With PBEsol, we obtain for a lead-for-germanium substitution (Pb$_\text{Ge}$) (next to 1 S) in Ge$_3$S$_2$SnTe$_2$ (Pm, #6) (sublattice concentration 1/12) a substitution energy of -0.5 eV.